First-principles data

With GGA-PBEsol, we obtain for Si substituting for Ni at the Σ7 (321)[-111] symmetric tilt grain boundary in CsCl-type NiAl (solute concentration at the boundary of 1 atom/0.92 nm²) (remark: not checked against measurements) a Rice-Wang change in the work of separation per solute atom (negative if embrittling) (solute left where the cleavage finds it) of -0.44 eV.
Calculations on Si substituting for Ir at the Σ3 (111)[1-10] symmetric tilt grain boundary in IrAl with the CsCl structure (solute concentration at the boundary of 1 atom/0.62 nm²) with RPBE (remark: not checked against measurements; the fracture surfaces are metastable) yield a Rice-Wang change in the work of separation per solute atom (negative if embrittling) (solute left where the cleavage finds it) of -1.56 eV.
Calculations on interstitial F at the metastable form of the coincidence interface of C54 TiSi2(001) with N-terminated wurtzite AlN(000-1) (solute coverage of one atom per 0.79 nm², surface unit cells matched 4:9, relative rotation 0.1°, 2.5% and 1.9% strain on AlN, a < b < c setting) with GGA-PBEsol (remark: the same calculation in r2SCAN missed its lab check; an idealized interface, with no sites tried inside the AlN; the clean interface may be only metastable; a lower, rearranged form on a fracture surface isn't counted; the conductor would break within itself first) yield a Rice-Wang change in the work of separation per solute atom (negative if embrittling) (solute on the TiSi2 fracture surface) of -0.95 eV.
Calculations on P substituting for Al at the RuAl(110)/Ti-terminated TiN(111) coincidence interface (area per solute 1.64 nm², supercell with 13:21 surface cells, rotation angle 11.3°, in-plane strains in TiN of 1.7% and -1.2%) with r2SCAN meta-GGA (remark: this method missed its lab check; an idealized interface, with no sites tried inside the TiN; the conductor would break within itself first) yield a Rice-Wang change in the work of separation per solute atom (negative if embrittling) (solute on the RuAl fracture surface) of 0.05 eV and a change in the work of separation per area (solute on the RuAl fracture surface) of 0.00 J/m².